Computed values

We ran LDA on the NiZrSi (100) surface in Imm2 (5.9 Å thick film) (remark: doubtful: it includes the strain energy of another functional's geometry) and found that its surface formation energy is 2.57 J/m².
When the Sn₂NiAuBa (100) surface in P4/nmm (4.7 Å thick film) is calculated with HISS+SOC (remark: doubtful: it includes the strain energy of another functional's geometry), the surface formation energy is 0.67 J/m².
We ran PET-OMAD-S (machine-learned potential) on the NbZr₂Si₂ (101) surface in P4/mbm (11.4 Å thick film) and found that its surface formation energy is 2.46 J/m².
In experiments on SiO2 (amorphous), the mean surface energy is 0.259 J/m² (296 K, heat of solution). When the α-cristobalite silicon(IV) oxide (001) surface in P4₁2₁2 (7.0 Å thick film) is calculated with r2SCAN, the surface formation energy is 2.22 J/m².
When the (11-20) surface of CsMoTeO6 in P312 (10.7 Å film) is calculated with PET-OMat-S (machine-learned potential), the surface formation energy is -0.01 J/m².
We ran SevenNet-l3i5 (machine-learned potential) on the tungsten tetraboride (101̄0) surface in P6₃/mmc (10.2 Å thick film) and found that its surface formation energy is 2.01 J/m².
We ran PBEsol on the (100) surface of BaMnFeP2 in I-4m2 (7.6 Å film) and found that its surface formation energy is 1.49 J/m².
We ran PBEsol on the (100) surface of ZrPt2Si2 in P4/nmm (3.9 Å film) and found that its surface formation energy is 1.75 J/m².
When the FeYGe₂ (112̄0) surface in R3̄m (6.0 Å thick film) is calculated with PBEsol (remark: not the ground state), the surface formation energy is 1.49 J/m².
When the (010) surface of YHf5N6 in C2/m (9.6 Å film) is calculated with HSE06 (remark: doubtful: it includes the strain energy of another functional's geometry), the surface formation energy is 3.18 J/m².
When the NiSc₃C₄ (100) surface in Immm (6.8 Å thick film) is calculated with HSE06 (remark: doubtful: it includes the strain energy of another functional's geometry), the surface formation energy is 2.14 J/m².
We ran vdW-DF-C09 on the (10-10) surface of YScIr in P-62m (18.3 Å film) (remark: doubtful: it includes the strain energy of another functional's geometry) and found that its surface formation energy is 1.62 J/m².
We ran mBEEF on the calcium dichloride (101) surface in P4₂/mnm (13.9 Å thick film) (remark: doubtful: it includes the strain energy of another functional's geometry) and found that its surface formation energy is 0.36 J/m².
We ran MACE-MPA-0 (machine-learned potential) on the (101) surface of B11 TiAg in P4/nmm (10.8 Å film) and found that its surface formation energy is 1.48 J/m².
When the RhRb₂F₆ (112̄0) surface in P3̄m1 (5.9 Å thick film) is calculated with r2SCAN, the surface formation energy is 0.35 J/m².
We ran r2SCAN on the Nb₆Ta₂Ti (001) surface in C2/m (15.1 Å thick film) and found that its surface formation energy is 2.68 J/m².